Simulation summary

Task: estimate the DD-RSH-CAM result for an Ag_Si center in α-Si₃N₄ (on the 6c site with 4 N neighbours at a mean 1.74 Å).
Answer: ZPL for capture of a valence-band hole (initial charge state -3) 4.05 eV, reorganization energy for hole capture by the q = -3 defect 1.03 eV, mean phonon energy ħω for hole capture at q = -3 74 meV, classical hole capture barrier (q = -3) 2.20 eV, PL band maximum ħω_max for radiative capture of a VBM hole in charge state -3 3.02 eV and luminescence band width at 300 K for capture of a hole by the defect with charge -3 0.69 eV

Q: What does hybrid DFT (HSE06) give for a C_Be center in α-BeO (remark: a further charge may be stable)?
A: The highest stable defect charge state is 2 e and the lowest charge state that is stable is -4 e.

Q: What does LC-ωPBE-D3(BJ)/SMD//B3LYP-D4 give for the aqueous cleavage of the Si-N bond of SiH3-NHSiH3 (a cluster model of hydrogen-rich nitride or polysilazane) by acid hydrolysis with H3O⁺ (3 further explicit waters, etchant at 1 mol/L, an alternative to the lowest path found, associative path) (remark: this method missed its lab check; rough, as a constrained structure stands in for a saddle; ωB97M-V's Si-N barriers are far below those from measured etch rates)?
A: The ΔG‡ at 25 °C (maximum rise in G from the reactants or any prior minimum) is 38.0 kJ mol⁻¹.

Task: estimate the RPBE//rev-vdW-DF2 result for intermetallic CuAl₂ (211) in I4/mcm (outer planes as cut: Cu/Al/Al/Al at depths of 0.0/0.2/0.5/0.7 Å, axes: 6.0 × 6.0 × 4.9 Å) (remark: not checked against measurements).
Answer: surface energy σ 1.01 J m-2

Q: What does r²SCAN on r²SCAN+rVV10 geometries give for an N atom (in C6H18HfN3; bonded to 2 C and Hf; one of 2 alike) of the adsorbed product of the step N-H* + Hf(NMe2)4 → N-Hf(NMe2)3* + HNMe2 on aminated (001) surface of monoclinic HfO₂ with 3.8 bridging NH₂ and 3.8 bridging OH groups per nm² (coverage 0.95 per nm²) (remark: the surface is metastable, as it has a lower form; the product may have lower forms)?
A: The Bader charge on N in the ground state is -1.27 e, the final-state partial charge on N from Bader analysis, including the charge of the core hole is -1.20 e, the extra electrons in the adsorbate's Bader volumes with the core hole relative to the ground state (overestimate of charge transfer) is 0.17 and the spread of the N 1s initial-state shifts across like atoms (highest minus lowest) is 0.30 eV.

Task: estimate the ωB97X-D3(BJ) result for gaseous SiBr3I⁺ (doublet, cation of: tribromoiodosilane).
Answer: zero-point energy 0.138 eV, smallest harmonic wavenumber 67 cm-1 and largest harmonic wavenumber 584 cm-1

Task: estimate the harmonic transition-state theory on r²SCAN+rVV10//rev-vdW-DF2 result for *MoO₂Cl₂ → *MoO₂Cl + *Cl on Mo(321) predosed with hydrogen to 10.8 atoms nm⁻² (1.11 nm² cell) (remark: the same calculation in rev-vdW-DF2 missed its lab check on clean surfaces' barriers; a pose with a barely broken bond is lower; an adsorbed state may be short-lived; it may split as it lands; the layer rearranges into a higher form than its reference, and a lower one may exist; may be too fast, as any rise to the separated fragments isn't counted).
Answer: log10 k_fwd (s⁻¹) at 200 °C 13.0, log10 k_fwd (s⁻¹) at 300 °C 13.1 and log10 k_fwd (s⁻¹) at 400 °C 13.1

Q: What does r²SCAN+rVV10//rev-vdW-DF2 give for the reaction Al(hfac)* → Al* + hfac* on Ir(111) (hfac: hexafluoroacetylacetonate) (remark: this method puts whole depositions too far uphill)?
A: The reaction energy relative to isolated adsorbed species, without coadsorbate interactions is 1.29 eV.

Task: estimate the HSE06 on r²SCAN geometries result for an O atom (bonded to 2 In and 1 Zn at 1.90 to 2.07 Å) in InGaZnO₄ in a low-density amorphous state at 5.24 g/cm³ (defect-free, quenched sample 7) (remark: such values missed their lab check; a learned potential made the glass).
Answer: ¹⁷O QCC (C_Q) 4.24 MHz

Task: estimate the DFT (r2SCAN) result for Sc on Si's site at the extrinsic stacking fault on (111) in SiC in F-43m (charge -1).
Answer: scandium Bader net charge at the nearest site to the fault plane 1.75 e, d_min(Sc–X) at the site nearest the fault plane, X = any neighboring atom 2.107 Å, Bader charge of Sc far from the fault 1.73 e and Sc nearest-neighbour distance far from the fault plane 2.102 Å

Q: What does DFT-PBEsol give for the band of the bend of OH bonded to Si (mixed with the rock of CH3 bonded to Si; Si-O stretch of OH bonded to Si; 2 modes per cell) on SiO₂(101) (α-cristobalite) terminated by 2.4 OH and 2.4 trimethylsilyloxy groups per nm² (1.6 nm² cell) (remark: not checked against measurements; one of several forms of this termination; less sure, as it couples to atoms that were held)?
A: The out-of-plane IR intensity per cell is 25 km/mol.

Q: What does ωB97X-D3(BJ) give for the transition state for the gas-phase silylation reaction B(CH₃)₃ + SiH₄ → CH₃B(CH₃)SiH₃ + CH₄ (singlet path)?
A: The r(B–C) for the bond being broken is 1.80 Å, the Mayer bond order of the breaking B–C bond is 0.71, the r(H–Si) for the bond being broken is 1.93 Å, the Mayer bond order of the breaking H–Si bond is 0.27, the length of the forming B–Si bond is 2.09 Å and the Mayer bond index for the forming B-Si bond is 0.70.

Task: estimate the DFT (r2SCAN) result for a free-standing (001) slab, 1.17 nm thick, of molybdenum silicide (MoSi₂) in I4/mmm (9 atomic layers, both faces Si-terminated and cut 1.29 Å above the next Mo layer, with 9.7 Cl atoms/nm² adsorbed in an ordered layer on the top face, 300 K, current along [010]) (remark: not checked against measurements; the adsorbed atoms are so close that they probably repel and overlap).
Answer: ballistic Landauer conductance per unit width at μ − E_F = -0.2 eV 6.01 G₀/nm, ballistic Landauer conductance per unit width at μ − E_F = -0.1 eV 5.37 G₀/nm, ballistic Landauer conductance per unit width at μ − E_F = +0.1 eV 5.22 G₀/nm and ballistic Landauer conductance per unit width at μ − E_F = +0.2 eV 5.29 G₀/nm

Task: estimate the hybrid DFT (HSE06) result for Al on Si's site next to interstitial H in Si2N2O in Cmc21 (charge +1, spin 1/2, about C1 symmetry, nucleus: Al with 1 O at 1.68 Å and 3 N at 1.78 to 1.93 Å, part of the defect, 1.88 Å from the atom with the most spin) (remark: the sign means little, as η is near 1).
Answer: ²⁷Al C_Q -12.6 MHz and η_Q 0.94

Q: What does LC-ωPBE-D3(BJ)/SMD//B3LYP-D4 give for Si–O scission in SiO₂ by F⁻(aq) with NH₄⁺(aq) (cluster model: Si(OSiH₃)F₂-OSiH₃) (3 further explicit waters, etchant at 1 mol/L, its parts already together, an alternative to the lowest path found, associative path) (remark: this method missed its lab check)?
A: The ΔG‡ at 25 °C (maximum rise in G from the reactants or any prior minimum) is 47.7 kJ mol⁻¹.

Task: estimate the r²SCAN + a Boltzmann size-effect model result for Re2C in P63/mmc ((11-20) top surface, current along [1-100], single crystal with fully diffuse surfaces) (remark: not checked against measurements; its bulk resistivity comes from a calculation that missed its lab check).
Answer: square-wire resistivity at 295 K and 5 nm linewidth 42.4 μΩ cm, square-wire resistivity at 295 K and 10 nm linewidth 26.6 μΩ cm and square-wire resistivity at 295 K and 20 nm linewidth 18.6 μΩ cm

Task: estimate the hybrid DFT (HSE06) result for K on Zn's site in wurtzite ZnO in P63mc (in its lowest form at each charge) (remark: not checked against measurements).
Answer: (0/-) level relative to the valence band maximum 0.39 eV, pressure coefficient of ε(0/-1) − E_V -14 meV/GPa and d(E_C − E_T)/dp, 0/-1 level 30 meV/GPa

Task: estimate the DFT (r2SCAN) result for a Si dangling bond (backed by two Si and one O) near the interface of SiO2 on Si(001) (model 3) (0.8 Å into the Si from interface 2) (remark: one site in one model; one charge is only metastable; the same calculation in HSE06 failed its lab check).
Answer: thermodynamic transition level ε(0/-1) relative to the Si valence band maximum 1.11 eV

Q: What does scalar-relativistic MP2 give for an isolated system of one neutral aluminum atom and one neutral hafnium atom (lowest electronic state found, head-on collision, by centre-of-mass energy) (remark: not checked against measurements; lacks spin-orbit coupling, which matters here)?
A: The closest-approach distance at 10 eV is 1.580 Å, the closest-approach distance at 30 eV is 1.314 Å and the closest-approach distance at 100 eV is 1.030 Å.

Task: estimate the PBEsol ΔSCF on r²SCAN+rVV10 geometries result for a surface Al atom (bonded to F and 3 N; 1.7 Å below the adsorbate-free surface's top heavy atom; one of 4 alike) beside reacted SiCl4 (split into Cl3Si (on F) and Cl (on Al)) on AlN(0001) slab with three F adatoms per four first-layer Al atoms (coverage 1.00 per nm²) (remark: its lab check passed, but had no case like this; the slab has an unscreened polarization field; the slab's own field lowers the top's lines by roughly 0.55 eV against the substrate's; its calibration, in a metal, may not carry over; other products may be lower).
Answer: Al 2p3/2 core-level binding energy (CLBE, from the surface's pre-adsorption vacuum level, aligned to one measured peak) 79.54 eV

Task: estimate the r²SCAN+rVV10 result for the band of the rock of CH3 bonded to Si (mixed with the antisymmetric Si-C stretch of CH3 bonded to Si; the lower in wavenumber of 2 such; one mode per cell) at the reacting site after the step O-H* + SiMe2(NMe2)2 → O-SiMe2(NMe2)* + HNMe2 on hydroxylated α-Al2O3(0001), with 15.3 bridging OH per nm² (1.4 nm² cell) (remark: not checked against measurements; the product may have lower forms).
Answer: out-of-plane IR intensity per cell 3.4 km/mol

Task: estimate the r²SCAN+rVV10 result for planar-constrained hexagonal h-GaN with 16.7% of the cations replaced by Nd (stress-free, one quasi-random Ga40Nd8N48 cell).
Answer: V/N_cation 25.09 Å³ and c/a ratio 1.437

Task: estimate the ωB97M-V//ωB97X-D3(BJ) result for the gas-phase dissociative ionization e⁻ + WClBr4 → WClBr3⁺ + Br + 2 e⁻ (remark: not checked against measurements).
Answer: thermodynamic threshold energy at 0 K 9.89 eV

Task: estimate the rev-vdW-DF2//r²SCAN+rVV10 result for the reaction Ru(tmm)(CO)3 → C7H5O3Ru* + H* (by C-H scission; Ru(tmm)(CO)3 = tricarbonyl(trimethylenemethane)ruthenium) at a full inhibitor layer of 1-hexyne (bound by BuCCH → C6H9* + ½ H2; 6.3 per nm²) on Ru(0001) (clean surface) (1.57 nm² cell) (remark: not checked against measurements; a structure isn't fully relaxed; from a constrained structure, not a true saddle).
Answer: transition-state level, with the zero of energy at the separated reactants 7.94 eV, E_TS − E_IS, with the adsorbed state as initial state (IS) 8.25 eV and transition-state destabilization by the inhibitor (positive if raised), inhibited minus uninhibited surface at their respective best sites 10.97 eV